Relaxed structures from a DFT study of Ni on Ge's site at the 90° Shockley partial in Ge (Fd-3m)

They can include metastable forms and reference structures, such as a clean host or a free molecule. Learned potentials proposed many of the starting structures, and made any amorphous part.

The defect in the dipole's cell (Ge575Ni), relaxed in r2SCAN:
576
Lattice="19.6666 -19.7399 -0.006 21.9507 19.7399 -0.0039 0 0 16.0607" pbc="T T T"
Ge 17.179 -13.562 0.046
Ge 24.103 -13.555 0.04
Ge 19.491 -12.739 0.037
Ge 26.37 -12.684 0.03
Ge 12.453 -10.285 0.033
Ge 19.459 -10.277 -0.005
Ge 14.793 -9.449 -0.001
Ge 10.131 -6.04 0.05
Ge 32.071 6.039 0.044
Ge 34.404 6.947 0.047
Ge 27.418 9.446 -0.003
Ge 29.754 10.288 0.031
Ge 15.824 12.712 0.02
Ge 22.709 12.743 0.035
Ge 18.094 13.572 0.034
Ge 25.022 13.562 0.045
Ge 21.933 -16.854 0.097
Ge 17.278 -16.024 0.086
Ge 7.799 -6.945 0.055
Ge 10.119 -3.516 0.072
Ge 33.157 -3.002 0.11
Ge 5.272 -2.869 0.113
Ge 36.918 2.877 0.094
Ge 9.039 3.032 0.117
Ge 32.067 3.509 0.058
Ge 4.537 3.73 0.1
Ge 17.989 16.026 0.087
Ge 24.917 16.026 0.089
Ge 20.26 16.866 0.091
Ge 39.574 -0.416 0.161
Ge 2.575 0.422 0.196
Ge 37.192 0.409 0.207
Ge 4.932 -0.408 0.266
Ge 32.648 -0.631 0.53
Ge 9.486 0.654 0.551
Ge 30.276 -0.652 1.487
Ge 11.865 0.671 1.493
Ge 16.452 -0.41 1.766
Ge 23.392 -0.408 1.841
Ge 18.816 0.414 1.828
Ge 25.742 0.417 1.792
Ge 29.774 -10.219 1.941
Ge 32.081 -7.066 1.927
Ge 25.225 -6.989 1.946
Ge 20.663 -6.162 1.946
Ge 27.523 -6.181 1.927
Ge 20.774 -3.7 1.907
Ge 27.585 -3.743 1.883
Ge 13.73 -3.626 1.9
Ge 29.898 -3.037 1.882
Ge 16.134 -2.86 1.895
Ge 23.105 -2.86 1.898
Ge 19.104 2.866 1.89
Ge 26.077 2.862 1.897
Ge 12.308 3.053 1.865
Ge 28.488 3.592 1.879
Ge 21.439 3.705 1.9
Ge 14.621 3.76 1.879
Ge 28.553 6.093 1.947
Ge 14.678 6.201 1.92
Ge 21.546 6.168 1.942
Ge 16.98 7.001 1.941
Ge 10.12 7.105 1.939
Ge 12.427 10.253 1.937
Ge 15.994 -12.744 2.048
Ge 22.951 -12.732 2.041
Ge 15.97 -10.271 2.01
Ge 22.914 -10.276 1.996
Ge 18.299 -9.453 1.997
Ge 11.288 -9.424 2.042
Ge 25.204 -9.433 1.986
Ge 18.333 -6.987 1.955
Ge 11.303 -6.912 2.045
Ge 34.357 -6.236 2.034
Ge 13.662 -6.113 1.96
Ge 7.848 6.261 2.049
Ge 30.903 6.914 2.037
Ge 23.877 6.989 1.951
Ge 16.997 9.448 1.979
Ge 30.919 9.428 2.04
Ge 23.908 9.456 1.995
Ge 19.29 10.285 1.993
Ge 26.238 10.272 2.007
Ge 19.247 12.742 2.036
Ge 26.213 12.748 2.047
Ge 21.541 13.57 2.047
Ge 18.471 -16.849 2.1
Ge 20.763 -16.02 2.095
Ge 13.669 -13.585 2.063
Ge 20.658 -13.563 2.05
Ge 6.586 -6.146 2.067
Ge 34.297 -3.806 2.093
Ge 6.505 -3.67 2.107
Ge 36.518 -2.881 2.105
Ge 8.824 -2.767 2.119
Ge 33.376 2.782 2.101
Ge 5.686 2.898 2.118
Ge 35.696 3.681 2.093
Ge 7.908 3.828 2.112
Ge 21.43 16.028 2.092
Ge 23.723 16.854 2.103
Ge 1.447 -0.422 2.187
Ge 40.705 0.423 2.167
Ge 36.137 -0.431 2.272
Ge 6.045 0.445 2.297
Ge 33.757 0.339 2.442
Ge 8.427 -0.323 2.486
Ge 12.933 -0.307 3.578
Ge 29.258 0.316 3.581
Ge 19.927 -0.418 3.849
Ge 26.869 -0.419 3.768
Ge 15.335 0.43 3.753
Ge 28.628 -7.025 3.934
Ge 30.943 -6.324 3.933
Ge 24.114 -6.147 3.949
Ge 30.951 -3.925 3.905
Ge 17.282 -3.696 3.91
Ge 24.219 -3.688 3.908
Ge 19.642 -2.873 3.91
Ge 26.537 -2.867 3.885
Ge 12.56 -2.758 3.9
Ge 22.276 0.426 3.853
Ge 29.645 2.763 3.898
Ge 15.672 2.878 3.88
Ge 22.568 2.88 3.908
Ge 17.994 3.697 3.903
Ge 24.928 3.703 3.91
Ge 11.257 3.936 3.898
Ge 18.093 6.156 3.944
Ge 11.261 6.338 3.935
Ge 13.574 7.045 3.931
Ge 13.575 9.467 3.949
Ge 26.368 -12.689 4.046
Ge 12.455 -10.281 4.049
Ge 19.462 -10.273 4.01
Ge 26.337 -10.255 3.997
Ge 14.794 -9.447 4.014
Ge 21.772 -9.446 3.999
Ge 28.626 -9.443 3.951
Ge 14.824 -6.962 3.972
Ge 21.804 -6.985 3.959
Ge 17.178 -6.162 3.958
Ge 25.031 6.168 3.956
Ge 20.406 6.991 3.957
Ge 27.387 6.956 3.962
Ge 27.417 9.445 4.007
Ge 20.433 9.453 3.997
Ge 15.869 10.268 3.993
Ge 22.746 10.277 4.008
Ge 29.753 10.289 4.046
Ge 15.835 12.701 4.039
Ge 22.708 12.741 4.05
Ge 21.93 -16.856 4.111
Ge 17.286 -16.018 4.101
Ge 17.184 -13.557 4.061
Ge 24.102 -13.559 4.055
Ge 19.495 -12.735 4.052
Ge 7.798 -6.945 4.07
Ge 10.131 -6.04 4.065
Ge 10.119 -3.516 4.087
Ge 33.169 -3.018 4.114
Ge 5.27 -2.87 4.126
Ge 36.93 2.881 4.112
Ge 9.038 3.032 4.131
Ge 32.086 3.524 4.075
Ge 4.534 3.727 4.114
Ge 32.076 6.047 4.058
Ge 34.408 6.954 4.062
Ge 18.102 13.57 4.051
Ge 25.021 13.559 4.061
Ge 18.004 16.023 4.104
Ge 24.916 16.024 4.104
Ge 20.272 16.865 4.111
Ge 39.616 -0.413 4.195
Ge 2.568 0.42 4.204
Ge 4.928 -0.409 4.276
Ge 37.262 0.42 4.251
Ge 32.716 -0.638 4.525
Ge 9.484 0.653 4.565
Ge 30.349 -0.659 5.493
Ge 11.862 0.671 5.508
Ge 16.457 -0.41 5.789
Ge 25.76 0.421 5.8
Ge 27.529 -6.182 5.938
Ge 20.778 -3.698 5.921
Ge 27.592 -3.743 5.899
Ge 13.732 -3.625 5.917
Ge 29.905 -3.035 5.885
Ge 16.136 -2.859 5.913
Ge 23.111 -2.858 5.913
Ge 23.403 -0.405 5.853
Ge 18.823 0.414 5.857
Ge 19.105 2.867 5.91
Ge 26.08 2.87 5.912
Ge 12.307 3.053 5.881
Ge 28.48 3.641 5.913
Ge 21.441 3.704 5.924
Ge 14.619 3.765 5.895
Ge 14.674 6.208 5.939
Ge 15.972 -10.269 6.025
Ge 22.917 -10.274 6.011
Ge 29.774 -10.223 5.955
Ge 18.301 -9.451 6.012
Ge 25.207 -9.431 5.999
Ge 32.088 -7.086 5.952
Ge 18.335 -6.985 5.97
Ge 25.229 -6.986 5.96
Ge 20.665 -6.16 5.961
Ge 34.36 -6.246 6.047
Ge 13.664 -6.11 5.976
Ge 28.548 6.122 5.972
Ge 21.547 6.166 5.962
Ge 16.98 6.999 5.957
Ge 23.879 6.988 5.974
Ge 10.118 7.103 5.955
Ge 16.998 9.443 5.997
Ge 23.909 9.456 6.014
Ge 12.43 10.24 5.961
Ge 19.29 10.285 6.01
Ge 26.241 10.263 6.026
Ge 18.479 -16.846 6.117
Ge 20.769 -16.017 6.111
Ge 13.672 -13.583 6.078
Ge 20.662 -13.56 6.065
Ge 15.996 -12.742 6.063
Ge 22.954 -12.73 6.056
Ge 11.289 -9.419 6.057
Ge 11.304 -6.909 6.06
Ge 6.585 -6.146 6.082
Ge 34.304 -3.816 6.103
Ge 6.503 -3.669 6.122
Ge 36.523 -2.884 6.114
Ge 8.823 -2.767 6.134
Ge 33.385 2.778 6.117
Ge 5.683 2.896 6.133
Ge 35.702 3.682 6.107
Ge 7.906 3.826 6.127
Ge 7.847 6.257 6.065
Ge 30.907 6.922 6.053
Ge 30.921 9.432 6.054
Ge 19.25 12.74 6.054
Ge 26.214 12.743 6.064
Ge 21.544 13.568 6.065
Ge 21.436 16.025 6.111
Ge 23.727 16.854 6.121
Ge 1.466 -0.421 6.21
Ge 40.737 0.429 6.195
Ge 36.16 -0.431 6.283
Ge 6.038 0.443 6.311
Ge 8.423 -0.323 6.5
Ge 33.782 0.333 6.456
Ge 12.929 -0.307 7.592
Ge 29.291 0.332 7.566
Ge 26.901 -0.416 7.772
Ge 15.328 0.431 7.766
Ge 28.631 -7.021 7.949
Ge 30.944 -6.313 7.947
Ge 30.962 -3.913 7.913
Ge 17.289 -3.693 7.927
Ge 24.228 -3.684 7.923
Ge 19.652 -2.871 7.928
Ge 26.547 -2.862 7.9
Ge 12.558 -2.758 7.915
Ge 19.954 -0.418 7.874
Ge 22.321 0.422 7.887
Ge 29.658 2.773 7.906
Ge 15.67 2.878 7.893
Ge 22.579 2.878 7.93
Ge 17.991 3.699 7.92
Ge 24.942 3.693 7.936
Ge 11.256 3.936 7.914
Ge 19.464 -10.271 8.025
Ge 26.338 -10.253 8.011
Ge 14.797 -9.444 8.029
Ge 21.775 -9.443 8.013
Ge 28.627 -9.44 7.964
Ge 14.828 -6.959 7.988
Ge 21.808 -6.982 7.973
Ge 17.182 -6.16 7.974
Ge 24.118 -6.143 7.962
Ge 18.092 6.158 7.962
Ge 25.037 6.162 7.979
Ge 11.259 6.339 7.951
Ge 20.404 6.993 7.973
Ge 27.393 6.951 7.996
Ge 13.571 7.05 7.955
Ge 27.42 9.443 8.035
Ge 13.571 9.474 7.979
Ge 20.433 9.454 8.013
Ge 15.868 10.266 8.01
Ge 22.746 10.279 8.026
Ge 21.932 -16.855 8.128
Ge 17.29 -16.016 8.116
Ge 17.187 -13.555 8.076
Ge 24.102 -13.557 8.071
Ge 19.498 -12.733 8.067
Ge 26.369 -12.687 8.06
Ge 12.458 -10.277 8.063
Ge 7.798 -6.944 8.085
Ge 10.13 -6.039 8.08
Ge 10.118 -3.515 8.102
Ge 33.185 -3.017 8.12
Ge 5.272 -2.87 8.145
Ge 36.936 2.882 8.127
Ge 9.037 3.032 8.147
Ge 32.096 3.532 8.088
Ge 4.535 3.729 8.131
Ge 32.082 6.053 8.071
Ge 34.412 6.959 8.076
Ge 29.754 10.291 8.061
Ge 15.834 12.697 8.056
Ge 22.709 12.743 8.067
Ge 18.101 13.569 8.068
Ge 25.023 13.56 8.078
Ge 18.002 16.021 8.119
Ge 24.917 16.024 8.122
Ge 20.271 16.864 8.125
Ge 39.626 -0.413 8.208
Ge 2.573 0.422 8.229
Ge 4.931 -0.409 8.298
Ge 37.276 0.421 8.263
Ge 32.73 -0.638 8.521
Ge 9.481 0.653 8.58
Ge 30.37 -0.637 9.485
Ge 11.86 0.67 9.524
Ge 16.451 -0.41 9.797
Ge 27.53 -6.176 9.949
Ge 20.79 -3.695 9.939
Ge 27.602 -3.735 9.917
Ge 13.73 -3.624 9.931
Ge 29.913 -3.015 9.892
Ge 16.134 -2.859 9.925
Ge 23.13 -2.856 9.934
Ge 23.47 -0.41 9.891
Ge 18.815 0.415 9.863
Ge 25.869 0.402 9.857
Ge 19.104 2.867 9.923
Ge 26.103 2.858 9.94
Ge 12.306 3.052 9.896
Ge 21.44 3.706 9.937
Ge 14.619 3.76 9.91
Ge 15.975 -10.265 10.041
Ge 22.917 -10.273 10.026
Ge 29.771 -10.215 9.972
Ge 18.305 -9.448 10.028
Ge 25.208 -9.428 10.014
Ge 18.341 -6.982 9.986
Ge 25.232 -6.983 9.975
Ge 32.068 -7.047 9.987
Ge 20.673 -6.157 9.978
Ge 13.664 -6.11 9.99
Ge 28.508 3.591 9.952
Ge 28.564 6.094 10.004
Ge 14.677 6.201 9.953
Ge 21.546 6.169 9.976
Ge 16.979 7.002 9.974
Ge 23.878 6.99 9.989
Ge 10.118 7.108 9.971
Ge 16.997 9.447 10.015
Ge 23.909 9.457 10.029
Ge 12.419 10.268 9.987
Ge 19.29 10.285 10.026
Ge 26.24 10.27 10.043
Ge 18.475 -16.848 10.135
Ge 20.767 -16.018 10.128
Ge 13.677 -13.578 10.092
Ge 20.661 -13.56 10.081
Ge 16 -12.738 10.077
Ge 22.954 -12.729 10.072
Ge 11.291 -9.419 10.072
Ge 11.304 -6.908 10.075
Ge 34.357 -6.248 10.062
Ge 6.587 -6.146 10.099
Ge 34.299 -3.824 10.116
Ge 6.505 -3.669 10.139
Ge 36.517 -2.888 10.127
Ge 8.824 -2.766 10.15
Ge 33.396 2.784 10.127
Ge 5.685 2.898 10.149
Ge 35.708 3.688 10.12
Ge 7.907 3.829 10.143
Ge 7.847 6.262 10.08
Ge 30.912 6.924 10.068
Ge 30.922 9.434 10.068
Ge 19.249 12.741 10.07
Ge 26.214 12.748 10.081
Ge 21.542 13.57 10.081
Ge 21.432 16.028 10.128
Ge 23.725 16.855 10.138
Ge 1.458 -0.42 10.232
Ge 40.722 0.426 10.22
Ge 36.17 -0.434 10.286
Ge 6.044 0.445 10.329
Ge 8.425 -0.323 10.517
Ge 33.803 0.342 10.452
Ge 12.929 -0.308 11.606
Ge 29.588 0.221 11.722
Ge 27.057 -0.451 11.84
Ge 15.329 0.429 11.78
Ge 17.286 -3.694 11.939
Ge 24.242 -3.687 11.944
Ge 19.648 -2.872 11.938
Ge 26.571 -2.872 11.937
Ge 12.559 -2.758 11.93
Ge 19.94 -0.418 11.873
Ge 22.3 0.422 11.877
Ge 15.671 2.876 11.908
Ge 22.577 2.877 11.938
Ge 17.991 3.698 11.933
Ge 24.941 3.694 11.946
Ge 11.256 3.936 11.929
Ge 19.464 -10.272 12.041
Ge 26.337 -10.246 12.028
Ge 14.799 -9.441 12.044
Ge 21.776 -9.443 12.03
Ge 28.626 -9.432 11.982
Ge 14.828 -6.957 12.002
Ge 21.812 -6.983 11.99
Ge 28.624 -7.007 11.968
Ge 17.181 -6.16 11.987
Ge 30.915 -6.249 11.985
Ge 24.124 -6.143 11.981
Ge 30.916 -3.82 11.977
Ge 29.729 2.742 11.963
Ge 18.092 6.157 11.976
Ge 25.036 6.162 11.99
Ge 11.26 6.339 11.965
Ge 13.573 7.045 11.964
Ge 20.404 6.994 11.988
Ge 27.393 6.951 12.006
Ge 27.42 9.443 12.046
Ge 13.573 9.467 11.983
Ge 20.433 9.455 12.028
Ge 15.865 10.273 12.028
Ge 22.746 10.28 12.04
Ge 21.933 -16.854 12.144
Ge 17.283 -16.021 12.134
Ge 17.183 -13.558 12.092
Ge 24.103 -13.554 12.086
Ge 19.495 -12.735 12.083
Ge 26.369 -12.683 12.076
Ge 12.461 -10.272 12.079
Ge 7.799 -6.946 12.101
Ge 10.131 -6.04 12.095
Ge 10.118 -3.516 12.118
Ge 33.168 -2.992 12.109
Ge 36.925 2.877 12.145
Ge 32.12 3.561 12.102
Ge 4.537 3.731 12.146
Ge 32.093 6.072 12.083
Ge 34.42 6.967 12.091
Ge 29.755 10.288 12.077
Ge 15.828 12.707 12.077
Ge 22.709 12.743 12.082
Ge 18.097 13.57 12.083
Ge 25.022 13.562 12.093
Ge 17.994 16.023 12.133
Ge 24.917 16.026 12.137
Ge 20.264 16.865 12.144
Ge 5.272 -2.869 12.16
Ge 39.6 -0.415 12.236
Ge 2.576 0.423 12.244
Ge 9.037 3.033 12.162
Ge 4.932 -0.408 12.313
Ge 37.232 0.413 12.295
Ge 32.561 -0.627 12.383
Ge 9.483 0.654 12.596
Ge 11.862 0.671 13.539
Ni 30.558 -0.505 13.653
Ge 16.453 -0.411 13.811
Ge 25.806 0.391 13.816
Ge 20.78 -3.699 13.949
Ge 13.731 -3.625 13.946
Ge 16.135 -2.86 13.94
Ge 23.115 -2.86 13.941
Ge 23.428 -0.41 13.869
Ge 18.817 0.414 13.874
Ge 26.1 2.846 13.937
Ge 19.105 2.867 13.936
Ge 12.307 3.053 13.911
Ge 21.44 3.705 13.948
Ge 14.62 3.761 13.924
Ge 22.925 -10.263 14.043
Ge 29.771 -10.218 13.984
Ge 18.299 -9.454 14.043
Ge 25.218 -9.412 14.032
Ge 32.07 -7.068 13.973
Ge 18.334 -6.987 14
Ge 25.249 -6.958 13.996
Ge 20.665 -6.162 13.991
Ge 13.664 -6.111 14.005
Ge 27.557 -6.142 13.979
Ge 27.676 -3.682 13.955
Ge 29.939 -2.755 13.963
Ge 28.508 3.599 13.951
Ge 28.562 6.099 14.008
Ge 14.677 6.201 13.966
Ge 21.546 6.167 13.989
Ge 16.979 7.001 13.988
Ge 23.878 6.99 14
Ge 10.117 7.105 13.985
Ge 16.997 9.447 14.028
Ge 23.909 9.457 14.042
Ge 12.423 10.251 13.987
Ge 19.289 10.287 14.04
Ge 18.476 -16.845 14.149
Ge 20.769 -16.015 14.143
Ge 13.663 -13.591 14.108
Ge 20.664 -13.556 14.096
Ge 15.99 -12.749 14.094
Ge 22.958 -12.723 14.087
Ge 15.969 -10.273 14.056
Ge 11.29 -9.42 14.088
Ge 11.304 -6.909 14.091
Ge 34.339 -6.223 14.075
Ge 6.587 -6.146 14.113
Ge 34.27 -3.788 14.129
Ge 36.501 -2.888 14.141
Ge 33.358 2.778 14.147
Ge 35.687 3.669 14.138
Ge 7.847 6.261 14.095
Ge 30.912 6.918 14.084
Ge 30.922 9.43 14.086
Ge 26.24 10.27 14.055
Ge 19.247 12.743 14.084
Ge 26.214 12.747 14.094
Ge 21.542 13.569 14.095
Ge 21.431 16.026 14.141
Ge 6.505 -3.669 14.153
Ge 8.825 -2.766 14.165
Ge 1.459 -0.42 14.244
Ge 40.724 0.429 14.23
Ge 5.685 2.898 14.165
Ge 7.907 3.828 14.158
Ge 23.723 16.855 14.152
Ge 36.038 -0.452 14.285
Ge 6.045 0.444 14.345
Ge 33.571 0.303 14.434
Ge 8.427 -0.322 14.533
Ge 29.25 0.127 15.499
Ge 12.931 -0.308 15.621
Ge 26.855 -0.433 15.839
Ge 15.33 0.429 15.794
Ge 30.929 -3.875 15.93
Ge 26.516 -2.873 15.931
Ge 12.559 -2.759 15.945
Ge 19.94 -0.419 15.886
Ge 22.299 0.422 15.885
Ge 29.654 2.651 15.925
Ge 15.671 2.876 15.923
Ge 22.577 2.877 15.949
Ge 17.992 3.697 15.947
Ge 24.941 3.692 15.947
Ge 11.257 3.936 15.944
Ge 26.338 -10.247 16.043
Ge 21.77 -9.449 16.044
Ge 28.629 -9.439 15.997
Ge 14.824 -6.963 16.017
Ge 21.8 -6.991 16.004
Ge 28.63 -7.014 15.985
Ge 30.935 -6.293 15.966
Ge 17.178 -6.163 16.003
Ge 24.107 -6.152 15.996
Ge 17.285 -3.695 15.954
Ge 24.209 -3.7 15.956
Ge 19.647 -2.873 15.952
Ge 18.093 6.157 15.989
Ge 25.036 6.161 15.999
Ge 11.26 6.339 15.98
Ge 13.574 7.044 15.977
Ge 20.404 6.993 16
Ge 27.39 6.956 16.014
Ge 13.573 9.466 15.995
Ge 20.433 9.454 16.041
Ge 15.864 10.276 16.037
Ge 22.745 10.28 16.054
